Calculated properties

With rVV10, we obtain for a Pd dopant on a Nb site (Pd_Nb) in 1T-NbS2 (space group P-3m1) (substituted fraction x = 1/9) a density of states N(E) averaged over approximately E_F ± 0.4 eV of 0.554 states/eV per atom.
Calculations on neutral antisite In on the Au sublattice (In_Au) in rhombohedral AuInO2 (space group R-3m) (28-site supercell, all Δμ = 0 relative to the elemental phases) with r2SCAN yield a formation energy E_f of -1.02 eV.
Calculations on orthorhombic Sc5BiSe4 (space group Immm) with HSEsol yield a density of states N(E) averaged over approximately E_F ± 0.2 eV of 0.462 states/eV per atom.
Calculations on a thin film exposing the (100) face of CoCu2Al4 (roughly 12 angstroms thick, using the ordered phase's crystallographic axes) with r2SCAN yield an electron work function of 4.19 eV.
With HISS, we obtain for a thin film exposing the (010) face of BaMgF4 (about 7 Å thick, with chlorine in place of the outermost fluorine) an electron affinity of 2.55 eV.
Calculations on neutral Kr in an interstitial position (Kr_i) in monoclinic H4CoO2Br2 (space group C2/m) (27-atom host supercell) with LDA yield a net spin magnetisation per cell of 8.999 Bohr magnetons and a largest atomic spin magnetic moment of 2.402 Bohr magnetons.
With HISS, we obtain for the monoclinic Cu2CdSiS3Se (010) surface (space group Cm) (15.5-Å-thick slab) an E_vac − E_VBM of 6.80 eV.
With HSE06, we obtain for the neutral Co vacancy (V_Co) (next to 1 Al and 7 Ga) in orthorhombic Co6Ga5Al (space group Cmmm) (36-site supercell, all Δμ = 0 relative to the elemental phases) (remark: doubtful: it includes the strain energy of another functional's geometry) a formation energy E_f of -0.07 eV.
With PBEsol, we obtain for Br substituting for C in rock-salt ZrC (space group Fm-3m) (1 in 16) an energy of substitution of 1.49 eV.
Calculations on the rhombohedral CsBr3 (11-20) surface (space group R-3m) (12.8-Å-thick slab) with LDA yield a calculated minimum vertical band gap of 1.889 eV.
With r2SCAN, we obtain for the neutral B vacancy (V_B) in hexagonal TaMnB4 (space group P6/mmm) (48-atom host supercell) a density of states N(E) averaged over approximately E_F ± 0.4 eV of 0.250 states/eV per atom, a degree of spin polarisation around E_F of 5.76 % and a largest atomic spin magnetic moment of 3.082 Bohr magnetons.
With PBEsol, we obtain for the monoclinic Al6PAs5 (010) surface (space group Cm) (12.0-Å-thick slab) an electron affinity of 4.46 eV.
Calculations on Ta substituting for Th in ThNF (space group R-3m) (1 in 8) with PBEsol yield a net spin magnetisation per cell of 1 Bohr magnetons and a largest atomic spin magnetic moment of 0.041 Bohr magnetons.
With HSE06, we obtain for neutral antisite Ti on the Hf sublattice (Ti_Hf) (site 1 of 4) in monoclinic Hf7TiC8 (space group C2/m) (32-site supercell, all Δμ = 0 relative to the elemental phases) (remark: doubtful: it includes the strain energy of another functional's geometry) a formation energy E_f of 0.44 eV.
With PET-OMAD-S (machine-learned potential), we obtain for the tetragonal Hf4Ru3Ir (100) surface (space group I4/mmm) (6.8-Å-thick slab) a surface energy per unit area of 2.18 J m-2.
Calculations on the neutral S vacancy (V_S) (site 2 of 6) in monoclinic NbW3S6Te2 (space group Cm) (24-site supercell, all Δμ = 0 relative to the elemental phases) with r²SCAN+D3(BJ) yield a formation energy E_f of 3.58 eV.
Calculations on neutral antisite Sn on the Zr sublattice (Sn_Zr) (6-fold site) in monoclinic Zr10NiSnSb4 (space group C2) (32-atom host supercell) with r2SCAN yield a density of states N(E) averaged over approximately E_F ± 0.4 eV of 0.779 states/eV per atom.
With PBEsol, we obtain for the (010) surface of MnCoAlB2 (space group Amm2) (8.7 Å film) a surface energy per unit area of 3.31 J m-2.
With r²SCAN+SOC, we obtain for the hexagonal Hf4AuSnN2 (11-20) surface (space group P-6m2) (4.8-Å-thick slab) a density of states N(E) averaged over approximately E_F ± 0.2 eV of 0.581 states/eV per atom.
With r²SCAN-L, we obtain for tetragonal Ca4PtBiO (space group I4mm) a density of states N(E) averaged over approximately E_F ± 0.4 eV of 0.327 states/eV per atom.
Calculations on a Ta dopant on a Zr site (Ta_Zr) (site 1 of 2) in monoclinic Zr3MoRu2Si3 (space group Cm) (substituted fraction x = 1/9) with r²SCAN+SOC yield an energy of substitution of 0.74 eV.
Calculations on the monoclinic InMnI3 (001) surface (space group C2/m) (10.6-Å-thick slab) with HSE12 (remark: not the ground state) yield an E_vac − E_VBM of 6.43 eV.
With PET-MAD-S 1.6 (machine-learned potential), we obtain for a Mg dopant on a Zn site (Mg_Zn) in trigonal BaLaZn2Si2 (space group P-3m1) (substituted fraction x = 1/8) an energy of substitution of 0.56 eV.
Calculations on a Pb dopant on a Ga site (Pb_Ga) in tetragonal BaAgGaGe2 (space group I-4m2) (substituted fraction x = 1/5) with HSE06 yield a density of states N(E) averaged over approximately E_F ± 0.4 eV of 0.235 states/eV per atom.